First-principles data

Crystal	Symmetry	System	Theory	Remark	Result
cubic AlPt3	-	(110) in-plane biaxial strain of +1.6%, no out-of-plane cell relaxation	CHGNet 0.3.0 (machine-learned potential)	-	strain-induced change in total energy 9.836 meV atom⁻¹; ⟨σ∥⟩ (tension positive) 6.532 GPa
manganese ditelluride (MnTe2)	P6_3/mmc, #194	-	HSE	not the ground state	magnetization M 1.10 μB per atom
Au3Hf	I4/mmm, #139	-	HISS	-	density of states within about 0.2 eV of the Fermi energy 0.364 states/eV per atom; ⟨vF⟩ 7.787 10⁵ m/s
In2AlGaAs2Sb2	Pm	-1.5% biaxial strain in the (001) plane	GGA-PBEsol	-	volume 27.9 Å³/atom
SSeSn4Te2	R-3m, #166	-	r2SCAN+rVV10	-	volume 28.4 Å³/atom
ClI5In2KY	P1, #1	-	HISS	-	calculated Eg^dir 3.796 eV
ClGdTe	P4/nmm, #129	-	SevenNet-l3i5 (machine-learned potential)	-	B0 59 GPa
In2Pd3Zn	P4/mmm, #123	-	r²SCAN	-	formation energy from the elements -0.56 eV atom⁻¹
Cd2InKSe2Te2	Fmm2, #42	-	DFT-LDA	doubtful: it includes the strain energy of another functional's geometry	formation energy from the elements -0.52 eV atom⁻¹
CN3RuTi3	R3m, #160	-	r²SCAN	-	formation energy from the elements -1.26 eV atom⁻¹
GdRbO2	R-3m	-	GGA-PBEsol	without LO-TO splitting	highest-frequency Γ mode without LO–TO splitting 482 cm⁻¹
AsGa3InN3	P3m1, #156	-	GGA-PBEsol	without LO-TO splitting	highest-frequency Γ mode without LO–TO splitting 626 cm⁻¹